monoclinic ordered Ga0.5Al0.5As (Cm, No. 8), (010) slab, 10.1 Å film by PBE → electron affinity (EA) 4.24 eV
wurtzite zinc sulphide, (11-20) slab, 5.8 Å film by r2SCAN+rVV10 → electron affinity (EA) 3.20 eV; vs observed: ZnS (zincblende, F-43m): electron affinity 3.9 eV